DFT results

r2SCAN+rVV10 gives Ge1 Mg2 Ru1 [Fm-3m, cubic] a volume per atom of 15.9 A^3/atom.